Computed values

* In<sub>2</sub>Ga<sub>2</sub>Al<sub>2</sub>SbAs<sub>5</sub> in No. 1: SCAN0 (remark: doubtful: it includes the strain energy of another functional's geometry) excess enthalpy over a mechanical mixture of Cc InGaAlAs<sub>3</sub> and Cc InGaAlSb<sub>3</sub> 8.592 meV/atom